Simulation summary

With DFT-PBE, we obtain for a neutral La-site vacancy (V_La) in LaSbTe (P4/nmm, no. 129) (24-atom simulation cell) (remark: doubtful) a density of states within about 0.4 eV of the Fermi level of 0.524 states/eV per atom.
With DFT-PBEsol, we obtain for a Hf atom occupying a Ti lattice site (Hf_Ti) in L21 TiNi2In (with 25% hafnium) a density of states within about 0.4 eV of the Fermi level of 0.748 states/eV per atom.